{"compound": "Pca2_1 ZrO2 (011) slab in vacuum (8 cation layers)", "system": "c as the polar axis, O exchanged for F on the negative surface and F⁻ adsorbed on the positive surface, 1 of each per 1×2 cell of area 76 Å²", "method": "r2SCAN on r2SCAN+rVV10 geometries", "remark": "not checked against measurements; includes the effect of the field from its faces' net charge; it may have no barrier to the lower form; only metastable", "excess energy normalised to surface area, averaged over both sides, taking the crystal and free HF and H2O at 0 K as zero [J m⁻²]": 1.239, "energy with respect to the bulk monoclinic (P21/c) phase and isolated HF and H2O molecules at 0 K [meV per cation]": 415.6}
{"compound": "model native oxide of W: a-WO3, 4.1 OH nm⁻²", "system": "tricarbonyl(trimethylenemethane)ruthenium adsorbed, lateral cell area 1.46 nm², under 10 Pa of gas", "method": "transition-state theory on optB88-vdW//r2SCAN+rVV10", "remark": "not checked against measurements; one patch of a glass that a learned potential made", "common logarithm of the fraction of sites occupied by the intact molecule at equilibrium at 250 °C, disregarding reactions": -5.9}
{"compound": "SiGe", "space_group": "F-43m", "system": "recoiling Ge atom, bonded to 4 Si, 144-atom cell at 0 K, kicked along [-0.2 -1 -0.57], 29° from pointing at a bonded neighbour, on a line that passes 1.2 Å from the Si atom 2.1 Å ahead, one trajectory after a recoil of 22.6 eV", "method": "r2SCAN molecular dynamics", "PKA displacement at t = 58.34 fs [angstrom]": 2.88, "PKA displacement at t = 88.66 fs [angstrom]": 3.39, "PKA displacement at t = 133.68 fs [angstrom]": 3.64, "PKA displacement at t = 198.27 fs [angstrom]": 3.54, "PKA displacement at t = 295.5 fs [angstrom]": 1.97, "PKA displacement at t = 444.08 fs [angstrom]": 0.99}
{"compound": "the gas-phase reaction V(CF3)4 → V(CF3)3 + CF3", "method": "a collision-limit estimate on PBE0-D3(BJ)", "remark": "not checked against measurements; the functionals disagree widely; a species has a lower, rearranged form", "common logarithm of an upper bound on the high-pressure-limit rate constant in s⁻¹ at 200 °C": 1.1, "common logarithm of an upper bound on the high-pressure-limit rate constant in s⁻¹ at 300 °C": 4.5, "common logarithm of an upper bound on the high-pressure-limit rate constant in s⁻¹ at 400 °C": 6.9}
{"compound": "Σ9 [1-10] ATGB with (771) and (-5-57) boundary planes in Cu (fcc)", "method": "r2SCAN", "remark": "a lower structure may exist; may depend on the cell's size", "largest cavity radius, center to nearest nucleus [angstrom]": 2.01}
{"compound": "the reaction CH3N* → CH3* + N* on Ru/Si-terminated CsCl-type RuSi(110)", "method": "rev-vdW-DF2", "remark": "not checked against measurements", "reaction energy for separately adsorbed reactants and products [eV]": 0.78}
{"compound": "BH3 adsorbed on Ru(0001) precovered with 1 ML H in fcc hollows", "system": "molecular adsorption, coverage 0.99 nm⁻²", "method": "vdW-DF2", "remark": "not checked against measurements; a bond of the surface opens", "energy of adsorption from half an isolated B2H6 molecule [eV]": 0.10}
{"compound": "beta-Ga2O3", "space_group": "C2/m", "system": "H-O pair (H_i–O_i), charge -1, C1 but nearly Cs symmetry, atom: the defect's O, with 1 H, 3 Ga and 3 O as neighbours", "method": "r2SCAN", "maximum eigenvalue of the atom's 3×3 on-site Hessian block (all other atoms frozen) [eV/Å²]": 53.3, "second-largest eigenvalue of the single-atom Hessian (all other atoms frozen) [eV/Å²]": 23.8, "self-force constant along the softest principal axis with the rest of the lattice frozen [eV/Å²]": 11.9}
{"compound": "CF3CFC(O)CF3 + CF3 dissociation channel of the isolated C5F10O molecule", "system": "parent molecule: perfluoro(3-methyl-2-butanone)", "method": "r2SCAN-D4//ωB97X-D3(BJ)", "remark": "not checked against measurements", "energy required to break the bond at T = 0 K [eV]": 2.98}
{"compound": "H3PO4-induced Si–N bond scission at the Si(NH2)2-NH unit of the silicon nitride model ring Si(NH2)2NH(SiH2NH) in water", "system": "3 additional explicit water molecules, 1 M etchant, associative mechanism", "method": "PBE0-D3(BJ)/SMD//B3LYP-D4", "remark": "this method missed its lab check; the change with temperature is unreliable; ωB97M-V's Si-N barriers are far below those from measured etch rates", "common logarithm of the transition-state theory (TST) rate per bond per second in 1 molar etchant at 80 °C": 10.1, "common logarithm of the transition-state theory (TST) rate per bond per second in 1 molar etchant at 160 °C": 9.0}
{"compound": "tetragonal LiGe", "space_group": "I4_1/a", "system": "geometry optimized at the r²SCAN level", "method": "HSE06", "remark": "its Fermi surface is small, so slight doping could change this greatly", "areal ballistic conductance for transport normal to the (001) plane [×10¹⁵ S/m²]": 0.0272, "areal ballistic conductance for transport normal to the (100) plane [×10¹⁵ S/m²]": 0.0321, "areal ballistic conductance for transport normal to the (110) plane [×10¹⁵ S/m²]": 0.0322, "areal ballistic conductance for transport normal to the (101) plane [×10¹⁵ S/m²]": 0.0297, "areal ballistic conductance for transport normal to the (111) plane [×10¹⁵ S/m²]": 0.0305}
{"compound": "reaction Al(C2H5)(Cp)* → Al(C2H5)* + (Cp)* on Al/Ni-terminated NiAl(110)", "method": "rev-vdW-DF2", "remark": "this method missed its lab check; no saddle was found on the path", "barrier along the proposed path, relative to the adsorbed reactant [eV]": 0.24}
{"compound": "amorphous indium gallium zinc oxide with an atomic ratio of In:Ga:Zn = 3:1:2", "system": "O atom (bonded to 3 In and 1 Ga at 2.16 to 2.24 Å), pristine, quenched model 4", "method": "HSE06 on r2SCAN geometries", "remark": "such values missed their lab check; a learned potential made the glass", "¹⁷O NMR quadrupolar coupling parameter C_Q [MHz]": 4.12}
{"compound": "c-Si", "system": "C-N pair (C_Si–N_i), q = 0, S = 1/2, approximately C1 symmetry", "method": "PBEsol on HSE06 geometries", "net spin magnetization summed over all C sites [electrons]": 0.03, "net spin magnetization summed over all N sites [electrons]": 0.01, "net spin magnetization summed over all Si sites [electrons]": 0.95}
{"compound": "gas-phase dissociative attachment (e + Ta(SH)5 → SH⁻ + Ta(SH)4)", "method": "PBE0-D3(BJ)//ωB97X-D3(BJ)", "remark": "not checked against measurements", "0 K thermochemical threshold energy [eV]": 0.33}
{"compound": "Ti in place of one Si atom 2.8 Å below the Si/Ti-terminated C54-TiSi2(131) surface", "system": "axes a < b < c", "method": "rev-vdW-DF2", "remark": "this method missed its lab check on pure metals", "substitution energy of Ti for Si relative to bulk Ti and bulk Si [eV]": 0.55, "seg. energy (ref. like site at depth 4.6 Å, negative favors this site) [eV]": -0.25}